DFT results

Task: estimate the DFT (LDA) result for SnGe3Se3Te in Pm.
Answer: calculated VBM–CBM gap 0.3 eV

Task: estimate the PBE+U result for Sr2Mn2Zn5F18 in P-1.
Answer: magnetic moment 0.4 μB per atom